Hf2ZrAu6 (C2/m) / r²SCAN / ε″ (interband, 0.5 eV) 51 / ε″ (interband, 0.75 eV) 35 / ε″ (interband, 1 eV) 25 / ε″ (interband, 1.25 eV) 21 / ε″ (interband, 1.5 eV) 19 / ε″ (interband, 2 eV) 18